Calculated properties

We ran r2SCAN+rVV10 on the reaction N-AlMeCl* + NH2 → N-AlCl(CH2)* + NH3 (hydrogen abstraction by a radical; following N-H* + AlMe2Cl → N-AlMeCl* + CH4; the grafted Al is bonded to one N and one NH2 of the surface) on NH2/H-terminated AlN(10-10) (one NH2 per surface Al, one H per surface N) (slab area 0.93 nm² per cell) (remark: not checked against measurements) and found that its activation barrier (from the adsorbed state) is 0.14 eV, its transition-state energy (relative to the separated reactants) is -0.09 eV, its reverse barrier (from the adsorbed products) is 0.66 eV and its overall barrier (largest rise from any state to a later one, desorption included) is 0.28 eV.